fluorite-type PtIn₂ by PBEsol => C44 32.15 GPa, Poisson's ratio (Hill) 0.372, longitudinal acoustic velocity (polycrystalline average) 3.717 km s⁻¹, polycrystalline transverse sound velocity 1.679 km s⁻¹, Debye temperature from elastic constants 201.8 K
monoclinic RuCoNi₂Si₈ in #10 by PET-OMat-S (machine-learned potential) => volume 13.7 Å^3/atom
trigonal HfZr₂S₆ in #164, -4.5% equibiaxial strain in (0001), other strain components zero by PBEsol => average nearest-neighbor distance 2.517 Å, distance from zirconium to the closest atom in its first coordination shell 2.519 Å, distance from Zr to its farthest first-shell neighbor 2.615 Å
orthorhombic Nb₅MoN₆ in #38, +2% uniaxial strain parallel to [010] by PBE => distance from Nb to its farthest first-shell neighbor 2.242 Å, avg. transverse strain ε_T -0.480 %
orthorhombic HfGeSi₂O₈ in #47, uniaxially strained by +3.6% along [100], zero transverse strain by HSE06@PBE => theoretical smallest direct gap 3.223 eV
orthorhombic GaAlPBi in #25 by r2SCAN0 => theoretical smallest direct gap 0.958 eV
HfZrSe₄, atomically thin sheet, in-plane strain: +2.4%, biaxial by HSE06@PBE => CBM depth below vacuum 4.57 eV
wurtzite SiGe in #186 by PBE => density 3.788 g/cm3, average nearest-neighbor distance 2.425 Å, a 3.953 Å, c 6.526 Å, smallest separation between any silicon atom and another atom 2.425 Å
monoclinic Al₅InGa₂Sb₂As₆ in #6, -1% uniaxial strain parallel to [010] by PBEsol => average electron effective mass 0.07 mₑ
rhombohedral PdCoOS in #160, (112̄0) biaxial strain, ε = -2% by PET-MAD-S 1.6 (machine-learned potential) => volume 12.4 Å^3/atom
orthorhombic BAl₅As₆ in #25 by PBEsol => average electron effective mass 0.32 mₑ
orthorhombic CrNbN₂ in #74 by PBEsol => heat of formation -0.83 eV/atom